First-principles data

r2SCAN+rVV10 and r2SCAN gives BN [Fmm2] an effective longitudinal optical phonon frequency of 179 meV.
r2SCAN+rVV10 and r2SCAN gives CaYAsSe [#160] an effective longitudinal optical phonon frequency of 30 meV.
r2SCAN+rVV10 and r2SCAN gives Sr2SnSeS3 [#40] an effective longitudinal optical phonon frequency of 26 meV.
r2SCAN+rVV10 and r2SCAN predicts that PtSn3S8 [#166] has an effective longitudinal optical phonon frequency of 31 meV.